According to DFT-PBEsol, Hf3Zr3CN5 (P31m, No. 157) has a DOS within ~0.4 eV of E_F of 0.258 states/eV per atom and an excess enthalpy over a mechanical mixture of P-6m2 HfZrN2 and P-6m2 HfZrC2 of -2.913 meV atom⁻¹.